[r²SCAN] monoclinic Cs4Sb3As2P (Cm) (remark: doubtful: it includes the strain energy of another functional's geometry): enthalpy of mixing ΔH_mix from the Cm end members Cs4Sb3P3 and Cs4Sb3As3 = 1.200 meV atom⁻¹